At the the learned potential PET-MAD, at its own relaxed structure and not DFT's level, monoclinic Y₄AsP₂ in C2/c, #15 shows an average atomic volume calculated with a machine-learning force field (MLFF) of 26.43 A^3/atom, a formation energy predicted by a machine-learning potential of -1.571 eV atom⁻¹ and an energy above competing phases from a machine-learned potential of 33 meV/atom.

At the the learned potential PET-MAD, at its own relaxed structure and not DFT's level, orthorhombic NaCuGa in Imma, #74 shows an average atomic volume calculated with a machine-learning force field (MLFF) of 16.74 A^3/atom, a formation energy predicted by a machine-learning potential of -0.046 eV atom⁻¹ and an energy above competing phases from a machine-learned potential of 84 meV/atom.

At the the learned potential PET-MAD, at its own relaxed structure and not DFT's level, tetragonal LiRhH₃ in I4/mmm, #139 shows an average atomic volume calculated with a machine-learning force field (MLFF) of 8.53 A^3/atom, a formation energy predicted by a machine-learning potential of -0.203 eV atom⁻¹ and an energy above competing phases from a machine-learned potential of 112 meV/atom.

According to the learned potential PET-MAD, at its own relaxed structure and not DFT's, orthorhombic Li₂Ag₂SiTe₄ in Pban, #50 has an average atomic volume calculated with a machine-learning force field (MLFF) of 32.98 A^3/atom, a formation energy predicted by a machine-learning potential of -0.398 eV atom⁻¹ and an energy above competing phases from a machine-learned potential of 81 meV/atom.

According to the learned potential PET-MAD, at its own relaxed structure and not DFT's, rhombohedral ordered KBa₀.₅Sr₀.₅O₃ in R3̄c, #167 has an average atomic volume calculated with a machine-learning force field (MLFF) of 19.61 A^3/atom, a formation energy predicted by a machine-learning potential of -1.684 eV atom⁻¹ and an energy above competing phases from a machine-learned potential of 133 meV/atom.

According to the learned potential PET-MAD, at its own relaxed structure and not DFT's, orthorhombic YRhB in Imma, #74 has an average atomic volume calculated with a machine-learning force field (MLFF) of 15.63 A^3/atom, a formation energy predicted by a machine-learning potential of -0.559 eV atom⁻¹ and an energy above competing phases from a machine-learned potential of 254 meV/atom.

According to the learned potential PET-MAD, at its own relaxed structure and not DFT's, CaRh2PtB2 in Cmmm has an average atomic volume calculated with a machine-learning force field (MLFF) of 13.35 A^3/atom, a formation energy predicted by a machine-learning potential of -0.691 eV atom⁻¹ and an energy above competing phases from a machine-learned potential of 26 meV/atom.

At the the learned potential PET-MAD, at its own relaxed structure and not DFT's level, rhombohedral CsCaAlF₆ in R3̄, #148 shows an average atomic volume calculated with a machine-learning force field (MLFF) of 15.05 A^3/atom, a formation energy predicted by a machine-learning potential of -3.769 eV atom⁻¹ and an energy above competing phases from a machine-learned potential of 60 meV/atom.

According to the learned potential PET-MAD, at its own relaxed structure and not DFT's, tetragonal Tl₂HgF₆ in P4/nmm, #129 has an average atomic volume calculated with a machine-learning force field (MLFF) of 19.55 A^3/atom, a formation energy predicted by a machine-learning potential of -1.796 eV atom⁻¹ and an energy above competing phases from a machine-learned potential of 33 meV/atom.

At the the learned potential PET-OMATPES, at its own relaxed structure and not DFT's level, monoclinic Li₂NiAl₂O₅ in Cm, #8 shows an average atomic volume calculated with a machine-learning force field (MLFF) of 8.11 A^3/atom, a formation energy predicted by a machine-learning potential of -2.673 eV atom⁻¹ and an energy above competing phases from a machine-learned potential of 11 meV/atom.

According to the learned potential PET-MAD, at its own relaxed structure and not DFT's, hexagonal Li₂YPb in P6₃/mmc, #194 has an average atomic volume calculated with a machine-learning force field (MLFF) of 20.55 A^3/atom, a formation energy predicted by a machine-learning potential of -0.323 eV atom⁻¹ and an energy above competing phases from a machine-learned potential of 183 meV/atom.

At the the learned potential PET-MAD, at its own relaxed structure and not DFT's level, Na2CdSe2 in I-42d shows an average atomic volume calculated with a machine-learning force field (MLFF) of 26.00 A^3/atom, a formation energy predicted by a machine-learning potential of -1.068 eV atom⁻¹ and an energy above competing phases from a machine-learned potential of 30 meV/atom.

At the the learned potential PET-MAD, at its own relaxed structure and not DFT's level, RuPt2Al3 in P-3m1 shows an average atomic volume calculated with a machine-learning force field (MLFF) of 13.96 A^3/atom, a formation energy predicted by a machine-learning potential of -0.975 eV atom⁻¹ and an energy above competing phases from a machine-learned potential of 40 meV/atom.

At the the learned potential PET-MAD, at its own relaxed structure and not DFT's level, trigonal CuZr₂TaS₆ in P3̄1c, #163 shows an average atomic volume calculated with a machine-learning force field (MLFF) of 19.51 A^3/atom, a formation energy predicted by a machine-learning potential of -1.365 eV atom⁻¹ and an energy above competing phases from a machine-learned potential of 97 meV/atom.